(CH3)2NNH2(a) → CH3N(CH2)NH2(a) + H(a) on Ru(0001) precovered with 1.3 2,3-dimethylbutadiene/nm², 1.59 nm² cell, dmbd: 2,3-dimethylbutadiene by RPBE//rev-vdW-DF2 (remark: the clean surface's cell may differ in width) => transition-state destabilisation relative to the clean surface, both energies referenced to the gas (positive = less stable) 0.45 eV